Calculated properties

GGA-PBEsol predicts that LaScO3 [P3m1] has a formation energy per atom of -3.44 eV/atom.
vdW-DF-C09 predicts that Ge2S3Se [Cm] has a formation energy per atom of -0.39 eV/atom.
r²SCAN predicts that Co8Cu [I4/mmm] (remark: doubtful: it includes the strain energy of another functional's geometry) has a formation energy per atom of 0.03 eV/atom.
r2SCAN+D3(BJ) predicts that Ge8H19AlCl2N2 [P21] has a formation energy per atom of -0.10 eV/atom.
BEEF-vdW gives TiGa12 [Im-3] a formation energy per atom of -0.07 eV/atom.
GGA-PBEsol gives VSnGe [P3112] a formation energy per atom of -0.05 eV/atom.
r2SCAN+rVV10 gives PtVMoTe6 [Cm] a formation energy per atom of -0.35 eV/atom.
GGA-PBEsol predicts that Zn6S2Se3Te [Pm] has a formation energy per atom of -0.64 eV/atom.
GGA-PBEsol gives CaAl2ZrO6 [R3] a formation energy per atom of -3.23 eV/atom.
PET-OMat-S (machine-learned potential) gives NbMoSe4 [P-3m1] (remark: doubtful: it includes the strain energy of another functional's geometry) a formation energy per atom of -0.74 eV/atom.
GGA-PBEsol predicts that Pd4Si [P4/nmm] has a formation energy per atom of -0.47 eV/atom.
PET-OMat-S (machine-learned potential) gives HgBe3S3Te [R3m] a formation energy per atom of -0.69 eV/atom.